At the PBEsol level, HfSi2N4 (Cc, #9) (at 6 GPa) shows a distance from nitrogen to the furthest atom in its first coordination sphere of 1.891 angstrom and a (V − V0)/V0 of -2.894 %.
At the PBEsol level, GeSi2N4 (P21/m, #11) (+0.8% uniaxial strain along [010]) shows a distance from nitrogen to the furthest atom in its first coordination sphere of 1.852 angstrom and a mean ε_trans of -0.157 %.
According to PBE, InSc3N4 (C2/m, #12) (-1% biaxial strain in the (001) plane) has a distance from nitrogen to the furthest atom in its first coordination sphere of 2.363 angstrom and an out-of-plane strain normal to (001) of 0.667 %.
According to PBEsol, GeSi5N8 (Pm, #6) (+3% biaxial strain in the (001) plane) has a distance from nitrogen to the furthest atom in its first coordination sphere of 1.855 angstrom and an out-of-plane strain normal to (001) of -2.264 %.
At the PBEsol level, InScN2 (Pm, #6) (+3% uniaxial strain along [100]) shows a distance from nitrogen to the furthest atom in its first coordination sphere of 2.385 angstrom and a mean ε_trans of -0.663 %.
According to r2SCAN, AlGa2N3 (Immm, #71) (+1% uniaxial strain along [001]) has a distance from nitrogen to the furthest atom in its first coordination sphere of 2.136 angstrom and a mean ε_trans of -0.194 %.
According to PBE, Nb3Hf5N8 (P2/m, #10) (-1% uniaxial strain along [100]) has a distance from nitrogen to the furthest atom in its first coordination sphere of 2.351 angstrom and a mean ε_trans of 0.289 %.
According to r2SCAN, SiGe5N8 (Pm, #6) (+1.5% biaxial strain in the (001) plane) has a distance from nitrogen to the furthest atom in its first coordination sphere of 1.879 angstrom and an out-of-plane strain normal to (001) of -1.198 %.
According to PBEsol, VNbHf2N4 (C2/m, #12) (+0.8% uniaxial strain along [010]) has a distance from nitrogen to the furthest atom in its first coordination sphere of 2.243 angstrom and a mean ε_trans of -0.224 %.
According to r2SCAN, VTaN2 (Amm2, #38) (+1.6% biaxial strain in the (001) plane) has a distance from nitrogen to the furthest atom in its first coordination sphere of 2.226 angstrom and an out-of-plane strain normal to (001) of -0.845 %.
At the LDA level, orthorhombic MgGeN2 (Pna21) shows a distance from nitrogen to the furthest atom in its first coordination sphere of 2.085 angstrom.
According to PBE+D3(BJ), B2NP (Cm, #8) (-2.4% uniaxial strain along [001]) has a distance from nitrogen to the furthest atom in its first coordination sphere of 1.528 angstrom and a mean ε_trans of 0.548 %.